Our DFT code (LDA, rigid bands) predicts that the H/Ge₁Si₁/H stack (strain +1%, 6e12 electrons/cm²) has a Stark shift ΔEg of 9 meV, a Vg of 1.18 V and a capacitance equivalent thickness of 2.07 nm.
VASP (PBE, rigid bands) gives H|Si2Ge1|H at +2% strain with 12×10¹² holes per cm² a Stark shift ΔEg of -96 meV and a capacitance equivalent thickness of 1.78 nm.
VASP (PBE, rigid bands) predicts that NC|Si4|H at −0.48% strain with 25×10¹² holes per cm² has a Stark shift ΔEg of 1 meV, a Vg of -5.86 V and a capacitance equivalent thickness of 1.76 nm.
Our DFT code (LDA, charged gate) gives H|Ge2Si1|H at −0.48% strain with 6×10¹² holes per cm² a Stark shift ΔEg of 23 meV, a Vg of -0.433 V and a capacitance equivalent thickness of 1.75 nm.